First-principles data

| Formula | Symmetry | Functional | Reflectance (450 nm) [%] | Reflectance (550 nm) [%] | Reflectance (633 nm) [%] | Reflectance (650 nm) [%] |
|---|---|---|---|---|---|---|
| ordered PtGe0.25Si0.75 | Pm | DFT-r2SCAN | 47 | 43 | 43 | 43 |
| CaMg5Sn2 | Immm | DFT-r2SCAN | 64 | 61 | 59 | 60 |
| ZrMoMn4 | F-43m | DFT-r2SCAN | 56 | 55 | 56 | 57 |
| AmYbO4 | R-3m | DFT-r2SCAN | 14 | 27 | 20 | 19 |
| ZnAg5 | P-62m | DFT-r2SCAN | 89 | 92 | 92 | 92 |
| MgHf2Pt3 | Imma | DFT-r2SCAN | 32 | 45 | 55 | 57 |
| SrMgRhSn2 | P4/nmm | DFT-r2SCAN | 46 | 54 | 48 | 48 |
| GaRh5Sc2B2 | P4/mbm | DFT-r2SCAN | 44 | 49 | 49 | 50 |
| TaNb5W2 | I4/mmm | DFT-r2SCAN | 55 | 55 | 56 | 57 |
| Ti3RuCu2 | P4/mmm | DFT-r2SCAN | 45 | 48 | 50 | 52 |
| Mn | P4_132 | DFT-r2SCAN | 49 | 52 | 54 | 54 |
| Ac3SiSe2 | Immm | r2SCAN+rVV10 | 26 | 24 | 24 | 25 |
| Mo5Nb3 | Im-3m | DFT-r2SCAN | 59 | 58 | 59 | 60 |
| Sc2NiZn | P4/mmm | DFT-r2SCAN | 40 | 36 | 35 | 37 |
| Sc4BiSbTe2 | P2/m | r2SCAN+rVV10 | 37 | 36 | 34 | 34 |
| ZnAu6Sr2Si | R-3m | DFT-r2SCAN | 53 | 61 | 64 | 63 |
| Rh3Ir7 | C2/m | DFT-r2SCAN | 77 | 77 | 77 | 77 |
| CuZnP | R3m | DFT-r2SCAN | 46 | 40 | 37 | 37 |
| Zn4RhZr5 | P4/mmm | DFT-r2SCAN | 52 | 57 | 57 | 57 |
| La4BaSe5 | C2/m | r2SCAN+rVV10 | 9 | 22 | 19 | 21 |
| LaRhPtGe2 | P4/nmm | DFT-r2SCAN | 48 | 47 | 51 | 51 |
| In3Cu2Sr3 | C2/m | DFT-r2SCAN | 55 | 61 | 60 | 61 |
| Pd5Si | Cmcm | DFT-r2SCAN | 55 | 61 | 64 | 64 |
| CuNiLaAs2 | I-4m2 | DFT-r2SCAN | 46 | 43 | 44 | 45 |
| FePd6Cu | P4/mmm | DFT-r2SCAN | 66 | 68 | 71 | 71 |
| Ta2ScC3 | Immm | DFT-r2SCAN | 38 | 35 | 30 | 30 |
| Ba3Pt2Ag4 | C2/m | DFT-r2SCAN | 41 | 42 | 45 | 46 |
| AuAgY2 | P4/mmm | DFT-r2SCAN | 26 | 39 | 54 | 57 |
| Pt7Li | Fm-3m | DFT-r2SCAN | 70 | 78 | 79 | 79 |
| Al3Pd2Ti | P4/mmm | DFT-r2SCAN | 42 | 54 | 57 | 59 |
| AlGa4La | Cmcm | DFT-r2SCAN | 67 | 72 | 74 | 75 |
| ScYTe2 | R-3m | r2SCAN+rVV10 | 17 | 16 | 42 | 46 |